Simulation summary

formula & symmetry & case & theory & excess relaxation volume of the pair over the two separated defects combined [Å^3] & maximum host-atom displacement [Å] & partial charge on manganese from Bader analysis [e] & closest Mn-Ru contact [Å] & off-center displacement of Mn [Å] & partial charge on hydrogen from Bader analysis [e] \\
\hline
Ru & P63/mmc & Mn-H pair (Mn on Ru's site and interstitial H), 96-site supercell, 1.91 Å apart, sharing 4 host neighbours, H beside 5 Ru & r²SCAN & -0.2 & 0.04 & 0.71 & 2.60 & 0.06 & -0.25 \\